We ran r2SCAN+rVV10 with HSE06 band edges on a HfSe2/SnS van der Waals heterostructure (remark: this method failed a lab check: barrier for holes) and found that its hole barrier from the lower sheet into the upper is 0.612 eV.